BGa3P3Sb in P3m1 | HSE06 | near-Fermi-level density of states (DOS, window half-width ≈ 0.2 eV): 0.130 states/eV per atom
Al$_{4}$CuPt$_{2}$Rh in P4mm, no. 99 | SOGGA11 | formation energy from the elements: -0.8 eV atom⁻¹
C$_{3}$In$_{2}$N$_{6}$ in C2/m, no. 12, under uniaxial strain of -1.5% in the [100] direction | HSE06 | length of lattice vector a: 13.29 Å | unit cell dimension b: 3.704 Å | lattice constant c: 5.206 Å | ρ: 4.535 g/cm^3 | avg. NN distance r$_{NN}$: 1.382 Å | d$_{min}$(C–first shell): 1.177 Å
La6Al2CO in Fm-3m | HSE06 (remark: doubtful: it includes the strain energy of another functional's geometry) | formation energy from the elements: -0.9 eV atom⁻¹